Compound  System  Method  Remark  Result
bare Cu(111)  reaction Ru(PhEt)(Et-chd) → Ru(PhEt)* + Et-chd* (Ru(PhEt)(Et-chd) = (1-ethyl-1,4-cyclohexadiene)(ethylbenzene)ruthenium) at a full inhibitor layer of pyridine (bound by pyridine → C5H4N* + ½ H2; 4.7 per nm²), 1.48 nm² cell, gas at 10 Pa  transition-state theory on r2SCAN+rVV10  not checked against measurements; a surface atom is drawn up, over an unknown barrier; from a constrained structure, not a true saddle; its electronic state is in doubt; the final products' energy is unknown; with estimated vibrations  base-10 logarithm of the per-site net rate in s⁻¹ at 150 °C, assuming no competing reactions -40.7; base-10 logarithm of the per-site net rate in s⁻¹ at 250 °C, assuming no competing reactions -32.8; base-10 logarithm of the per-site net rate in s⁻¹ at 350 °C, assuming no competing reactions -27.4
amorphous SiO2 surface with an OH density of 4.1 nm⁻²  reaction O-H* + MoO2Cl2 → O-MoO2Cl* + HCl at a full inhibitor layer of (dimethylamino)dimethyl(octyl)silane (bound by SiMe2(nOct)(NMe2) + H* → SiC10H23* + C2H7N; 2.8 per nm²), 1.45 nm² cell, gas at 10 Pa  transition-state theory on HSE06-D3(BJ)//r2SCAN+rVV10  not checked against measurements; an unconfirmed saddle; one patch of a glass that a learned potential made; the separated products may be too high; the slab has a lower form; with estimated vibrations  base-10 logarithm of the per-site net rate in s⁻¹ at 250 °C, assuming no competing reactions -15.0; base-10 logarithm of the per-site net rate in s⁻¹ at 400 °C, assuming no competing reactions -11.7; base-10 logarithm of the per-site net rate in s⁻¹ at 550 °C, assuming no competing reactions -9.6
bare Ru(0001)  reaction Si(OH)(OtBu)3 → Si(OH)(OtBu)2* + OtBu* (Si(OH)(OtBu)3 = tris(tert-butoxy)(hydroxy)silane) at a full inhibitor layer of butanethiol (bound by BuSH → C4H9S* + ½ H2; 5.7 per nm²), less one molecule per cell,, 1.57 nm² cell, gas at 10 Pa  transition-state theory on optB88-vdW//r2SCAN+rVV10  not checked against measurements; from a constrained structure, not a true saddle; the final products' energy is unknown; with estimated vibrations  base-10 logarithm of the per-site net rate in s⁻¹ at 150 °C, assuming no competing reactions -75.8; base-10 logarithm of the per-site net rate in s⁻¹ at 250 °C, assuming no competing reactions -62.1; base-10 logarithm of the per-site net rate in s⁻¹ at 350 °C, assuming no competing reactions -52.8
hydroxylated m-HfO2(-111) (2.3 terminal OH/nm², 2.3 bridging OH/nm²)  reaction Mo(CO)6 → Mo(CO)5* + CO, 1.31 nm² cell, gas at 10 Pa  transition-state theory on optB88-vdW//r2SCAN+rVV10  r2SCAN+rVV10 missed its lab check on sticking probabilities; with estimated vibrations  base-10 logarithm of the per-site net rate in s⁻¹ at 150 °C, assuming no competing reactions -5.8; base-10 logarithm of the per-site net rate in s⁻¹ at 250 °C, assuming no competing reactions -4.8; base-10 logarithm of the per-site net rate in s⁻¹ at 350 °C, assuming no competing reactions -4.0; base-10 logarithm of the per-site net rate in s⁻¹ at 450 °C, assuming no competing reactions -3.5
clean W(110)  reaction MoO2(acac)2 → C10H13MoO6* + H* (by C-H scission; MoO2(acac)2 = bis(acetylacetonato)dioxomolybdenum) at a full inhibitor layer of acetic acid (bound by AcOH → C2H3O2* + ½ H2; 7.4 per nm²), less one molecule per cell,, 1.48 nm² cell, gas at 10 Pa  transition-state theory on rev-vdW-DF2//r2SCAN+rVV10  not checked against measurements; a product has no bond to the surface, and might desorb; assumes that the H is carried off; with estimated vibrations  base-10 logarithm of the per-site net rate in s⁻¹ at 150 °C, assuming no competing reactions -17.0; base-10 logarithm of the per-site net rate in s⁻¹ at 250 °C, assuming no competing reactions -15.0; base-10 logarithm of the per-site net rate in s⁻¹ at 350 °C, assuming no competing reactions -13.5
hydroxylated wurtzite ZnO(0001), with 5.6 bridging OH per nm²  reaction HfCl4 → HfCl3* + Cl* at a full inhibitor layer of butanethiol (bound by BuSH + OH* → C4H9S* + H2O; 5.5 per nm²), less one molecule per cell,, 1.44 nm² cell, gas at 10 Pa  transition-state theory on rev-vdW-DF2//r2SCAN+rVV10  not checked against measurements; from a constrained structure, not a true saddle; in the adsorbed product the ligand only bridges to the surface; other bonds change too; the polar slab has an unscreened field; the top may be a constrained point on the way into the layer; the top of the way in, as none of the reaction's own was located; with estimated vibrations  base-10 logarithm of the per-site net rate in s⁻¹ at 150 °C, assuming no competing reactions -10.2; base-10 logarithm of the per-site net rate in s⁻¹ at 250 °C, assuming no competing reactions -8.4; base-10 logarithm of the per-site net rate in s⁻¹ at 350 °C, assuming no competing reactions -7.3
clean Mo(110)  reaction Si(OH)(OtBu)3 → Si(OH)(OtBu)2* + OtBu* (Si(OH)(OtBu)3 = tris(tert-butoxy)(hydroxy)silane) at a full inhibitor layer of (dimethylamino)trimethylsilane (bound by SiMe3(NMe2) → SiC5H14N* + ½ H2; 2.0 per nm²), 1.54 nm² cell, gas at 10 Pa  transition-state theory on r2SCAN+rVV10  not checked against measurements; a higher saddle may lie on the way; a product has no bond to the surface, and might desorb; from a constrained structure, not a true saddle; other bonds change too; the inhibitors move aside, over an unknown barrier; the product can fall back, so it assumes a further step that takes 1 s; with estimated vibrations  base-10 logarithm of the per-site net rate in s⁻¹ at 150 °C, assuming no competing reactions -40.4; base-10 logarithm of the per-site net rate in s⁻¹ at 250 °C, assuming no competing reactions -35.9; base-10 logarithm of the per-site net rate in s⁻¹ at 350 °C, assuming no competing reactions -32.8
bare β-Mo2N(001)  reaction Hf(NMe2)4 → Hf(NMe2)3* + NMe2* (Hf(NMe2)4 = tetrakis(dimethylamido)hafnium), 1.44 nm² cell, gas at 10 Pa  transition-state theory on optB88-vdW//r2SCAN+rVV10  r2SCAN+rVV10 missed its lab check on sticking probabilities; its electronic state is in doubt; r2SCAN+rVV10's magnetism here may be an artefact; the product can fall back, so it assumes a further step that takes 1 s; the saddle may be that of another motion; the slab has a lower form; with estimated vibrations  base-10 logarithm of the per-site net rate in s⁻¹ at 150 °C, assuming no competing reactions -5.0; base-10 logarithm of the per-site net rate in s⁻¹ at 250 °C, assuming no competing reactions -4.1; base-10 logarithm of the per-site net rate in s⁻¹ at 350 °C, assuming no competing reactions -3.5; base-10 logarithm of the per-site net rate in s⁻¹ at 450 °C, assuming no competing reactions -3.1